Crystal & Symmetry & Case & Method & Remark & Calculated widest gap near the Fermi level [eV] & Calculated gap between filled and empty levels [eV] & experimental value \\
\hline
zinc-blende GaP & F-43m & neutral Ga-on-P antisite, 32-atom cell & PBE+D3(BJ) & doubtful: the moment doesn't fit the electron count, so bands are partly filled on this k-mesh & 0.951 & 0.000 & undoped GaP (cubic, F-43m): band gap = 2.26 eV (300 K) \\